compound	space group	system	functional	remark	transition-state energy ETS for dissociative adsorption of CO2 (r²SCAN) [eV]
palladium boride Pd16B3	C2/c	(0 0 1)-oriented surface	r2SCAN	on the Pd4B side of (001), C next to Pd, O to B, at a higher saddle than the lowest, with the bond at 1.74 Å	0.62